First-principles data

Si at the coincidence interface of Cu(111) with Al-terminated wurtzite AlN(0001), one solute atom per 0.72 nm², matched at 13:9 surface cells, rotated by 13.9°, AlN strained by -2.2% and -2.2% by DFT (PBEsol) (remark: not checked against measurements; an idealized interface, with no sites tried inside the AlN) -> solute binding energy at the most stable site relative to a substitutional site in bulk Cu, negative if bound -0.19 eV
W substituting for Si at the coincidence interface of tetragonal MoSi2(110) with Ti-terminated TiN(111), one solute atom per 0.71 nm², matched at 4:9 surface cells, rotated by 0.1°, TiN strained by 0.9% and 0.6% by r2SCAN meta-GGA (remark: this method missed its lab check; an idealized interface, with no sites tried inside the TiN; the conductor would break within itself first) -> free-surface minus interface segregation energy per solute atom (Rice-Wang, negative = embrittling), with the solute on the TiN fracture surface 2.26 eV, change in ideal work of separation per unit area on solute segregation, solute remaining on the TiN surface 0.51 J/m^2
nickel monosilicide [Pnma, orthorhombic], randomly distributed S_Si substitutional defects, defect-to-lattice-site ratio 3.1:100, corresponding to 6% of the silicon positions by DFT (PBEsol) -> density of states at the Fermi level 0.32 states/(eV atom)
sinoite (disilicon dinitride oxide), chromium on the silicon site, charge +1, spin 1/2, about C1 symmetry, nucleus: Si with 1 O at 1.61 Å and 3 N at 1.71 to 1.77 Å, 3.02 Å from the atom with the most spin by HSE06 hybrid DFT (remark: the isotropic part lacks core polarization) -> ²⁹Si principal hyperfine coupling constant (smallest in magnitude) -24.6 MHz, intermediate-magnitude principal value of the ²⁹Si hyperfine tensor -24.8 MHz, ²⁹Si HF tensor principal value Aii (largest in magnitude) -31.3 MHz
clean anatase TiO2(101), O atom (bonded to C, and to Ti of the surface; one of 2 alike) of intact adsorbed W(CO)6, coverage = 0.86/nm2 by r2SCAN on r2SCAN+rVV10 geometries -> Bader atomic charge q(O) in the electronic ground state -1.17 e, q_Bader(O) with the core hole (hole charge included) -0.72 e, Bader electrons gained by the adsorbate upon core-hole creation (overestimates the charge transfer) 0.07
amorphous HfO2 with an areal OH density of 6.7 groups/nm², reaction O-H* + Ta(NtBu)(NEt2)3 → O-Ta(NtBu)(NEt2)2* + HNEt2 (first ligand exchange), 1.19 nm² simulation cell by r2SCAN+rVV10 (remark: this method missed its lab check on barriers; a barrierless path may exist; crowded by its periodic images; one patch of a glass that a learned potential made) -> Ea from the adsorbed state 0.03 eV, relative energy of the transition state (zero = separated reactants) -1.70 eV
amorphous InGaZnO_x (In/Ga/Zn molar ratio 2/1/3), O atom (bonded to 1 In and 3 Zn; 2.51 Å from the defect) at an O vacancy holding one H (charge -1; as H on metal; the missing O was bonded to 1 In and 2 Zn; nearest metals Zn at 1.2 Å, In at 1.8 Å, Zn at 2.0 Å, Zn at 3.2 Å and Zn at 3.3 Å) by r2SCAN meta-GGA (remark: such values missed their lab check; a learned potential made the glass; it may ionize in a larger cell; metals trap two of the electrons, and in HSE06 such forms are almost never as stable as charge +1) -> nuclear quadrupole coupling constant C_Q of ¹⁷O 3.25 MHz, asymmetry ηQ of the quadrupole coupling tensor 0.33
baddeleyite-type (P21/c) ZrO2 with Mg substituting 3.12% of the cations, dopant-compensating vacancies on 1.56% of the O sites and additional uncompensated vacancies on 1.56% of the O sites, fully relaxed, single Zr31MgO62 SQS by DFT-LDA (remark: not checked against measurements) -> εr^S (static, mean) 19.1, mean high-frequency relative permittivity 5.41, lowest principal static κ at fixed strain 15.9, intermediate principal low-frequency dielectric constant at constant strain, ionic plus electronic 19.9, largest principal low-frequency dielectric constant, clamped (fixed strain) 21.3
restructured fluorinated β-phase Ga2O3(010) slab with bridging and terminal F, 2.2 O per square nanometre each swapped for 2 F, reaction O(surface) + 2 HF(g) → 2 F(surface) + H2O(g), in-plane supercell area: 1.37 nm2 by RPBE//r2SCAN+rVV10 (remark: not checked against measurements; a rebuilt layer, which a real surface needn't reach) -> mean reaction energy between zero coverage and this coverage -0.91 eV
SiI2 on Si-terminated Mo3Si(110) with 4.4 Cl atoms per nm² preadsorbed, periodic surface cell of 1.35 square nanometres by rev-vdW-DF2 (remark: this method missed its lab check on clean surfaces) -> surface binding energy of the adsorbate, Eb (negative if bound) -2.90 eV
Al1 Sc1 [Pm-3m, cubic], sodium on the aluminum site, element-rich limits at μi = μi(pure element) or where a vacancy formation energy reaches zero, other compounds neglected by PBEsol on r2SCAN geometries (remark: not checked against measurements) -> Na impurity formation energy in the Sc-rich limit, referenced to bulk Na 0.97 eV, Na impurity formation energy in the Al-rich limit, referenced to bulk Na 1.90 eV
hexagonal lanthana, nickel on the lanthanum site, charge -1, spin 1, about C3v symmetry, nucleus: Ni with 4 O at 2.00 to 2.03 Å, part of the defect and with the most spin by r2SCAN on HSE06 geometries -> N↑ − N↓ in the atom's Voronoi cell 1.708 electrons
gaseous Cu(OH)2, name: dihydroxocopper by binary-encounter-Bethe (BEB) theory on G0W0 levels//ωB97X-D3(BJ) (remark: not checked against measurements) -> 12 eV total electron ionisation (EI) cross-section 0.0955 Å², 15 eV total electron ionisation (EI) cross-section 0.794 Å², 20 eV total electron ionisation (EI) cross-section 2.19 Å², 30 eV total electron ionisation (EI) cross-section 4.26 Å², 50 eV total electron ionisation (EI) cross-section 6.39 Å², 70 eV total electron ionisation (EI) cross-section 7.21 Å²
gas-phase conversion of ZrF4 to Zr(SiCl3)F3 via silylation by Si2Cl6 with release of SiCl3F by ωB97X-D3(BJ) (remark: an atom bridges the metal and another atom in the product) -> ΔSr(T = 298 K, P = 1 bar) 26.7 J/(mol K), vibrational zero-point term in ΔrH 0.8 kJ/mol
S vacancy near the interface of an amorphous HfO2 layer on a MoS2 monolayer, 1.5 Å inside the 1L-MoS2 from interface 1, site with 3 bonds to Mo by HSE06+D3(BJ) (remark: one site in one model; a nearby site is lower; a lower state of another sort isn't counted; a broken-symmetry spin state; this method missed its lab check) -> effective correlation energy U (negative for negative-U behavior), charge state 0 1.24 eV, effective correlation energy U (negative for negative-U behavior), charge state -1 0.55 eV
dissociation of adsorbed SiCl2N(CH3)2 to adsorbed SiClN(CH3)2 and Cl on Sc/Si-terminated ScSi(010) (unit cell with c < a < b) by optB88-vdW//rev-vdW-DF2 (remark: not checked against measurements) -> reaction energy with each species adsorbed separately -0.50 eV
H_i in a-In-Si-O (In:Si = 5:1) by HSE06 (relaxed in HSE06) (remark: a learned potential made the glass; probably too shallow; leaves out levels buried in the valence band) -> standard deviation over sites of the occupied Kohn-Sham level of H, charge -1 0.21 eV
gaseous AsMe3, name: trimethylarsine by binary-encounter-Bethe (BEB) theory on G0W0 levels//ωB97X-D3(BJ) (remark: not checked against measurements) -> Maxwell-averaged electron ionisation rate coefficient ⟨σv⟩ at Te = 2 eV 5.1e-16 m³/s, Maxwell-averaged electron ionisation rate coefficient ⟨σv⟩ at Te = 3 eV 3.7e-15 m³/s, Maxwell-averaged electron ionisation rate coefficient ⟨σv⟩ at Te = 5 eV 2.2e-14 m³/s, Maxwell-averaged electron ionisation rate coefficient ⟨σv⟩ at Te = 10 eV 1.1e-13 m³/s
rhombohedral LaAlO3 [R-3c], Hf on Al's site next to N on O's site, charge +2 by r2SCAN meta-GGA (remark: such values missed their lab check) -> initial-state chemical shift of the oxygen 1s binding energy for one atom 3.4 Å from the centre of the defect, referenced to the perfect lattice 0.45 eV, initial-state chemical shift of the oxygen 1s binding energy for one atom 3.5 Å from the centre of the defect, referenced to the perfect lattice 0.15 eV, initial-state chemical shift of the oxygen 1s binding energy for one atom 3.6 Å from the centre of the defect, referenced to the perfect lattice 0.14 eV, initial-state chemical shift of the oxygen 1s binding energy for one atom 4.6 Å from the centre of the defect, referenced to the perfect lattice 0.46 eV, initial-state chemical shift of the oxygen 1s binding energy for one atom 5.6 Å from the centre of the defect, referenced to the perfect lattice 0.45 eV
reaction Si2H6* + Cl* → SiH3SiH2* + HCl* on Si-terminated tetragonal MoSi2(112) precovered with 8.1 Cl per nm², periodic surface cell of 1.24 square nanometres by rev-vdW-DF2 (remark: this method missed its lab check on clean surfaces' barriers; the layer has a lower arrangement that the search missed; the barrier may be too high, as the path starts above the reactants' lowest state; the surface itself rearranges; the layer rearranges into a higher form than its reference, and a lower one may exist; may include a further rebuilding of the surface) -> TS energy shift, covered minus clean surface, gas-referenced 1.73 eV
(2×1) Si0.5Ge0.5(100) with one chlorine atom chemisorbed on each atom of the surface dimers, etch step (*Si)2SiCl2 + HCl(g) → (*Si)SiCl3 + *SiH (HCl breaking the Si-Si back bond; once the site has reacted with 1 HCl), attack on the 2.38 Å bond of Si, initial distances to Cl, Cl, Si and Si of 2.06, 2.07, 2.36 and 2.38 Å respectively, 1.22 nm² slab cell by RPBE//r2SCAN+rVV10 (remark: not checked against measurements; includes the strain of a crowded layer; one random arrangement of the alloy; other bonds change too) -> product energy relative to the separated reactants 1.33 eV
α-cristobalite SiO2(101) surface with 4.9 single silanol groups per nm², band of the bend of OH bonded to Hf and Si (the higher in wavenumber of 2 such; one mode per cell) at the reacting site after the step O-Hf(C5H5)(OH)2* + H2O → O-Hf(OH)3* + CpH (earlier: HfCp(NMe2)3 binds at O-H and loses NMe2 as HNMe2, then H2O replaces the grafted group's NMe2 with OH, releasing HNMe2 (twice)), slab model with a cell area of 1.6 nm² by DFT (PBEsol) (remark: not checked against measurements; the product may have lower forms) -> IR intensity per cell from the dynamic dipole normal to the surface 260 km/mol
amorphous indium-zinc oxide (1:3 In:Zn), In atom (bonded to 5 O; to 6 O without the defect; 2.75 Å from the defect) at two interstitial H from a split H2 (charge 0; as one H on metal and a hydroxyl; the metals nearest to either H are Zn at 1.6 Å, Zn at 1.7 Å, Zn at 2.5 Å, Zn at 2.5 Å and In at 2.7 Å) by HSE06 on r2SCAN geometries (remark: such values missed their lab check, which had only other elements; a learned potential made the glass; includes a lasting rearrangement of the glass) -> C_Q(¹¹⁵In) 243 MHz
dissociation of adsorbed AlFI into AlI* and F* on Al-terminated NiAl(100) by rev-vdW-DF2 (remark: this method missed its lab check) -> reaction barrier measured from the adsorbed reactant 0.29 eV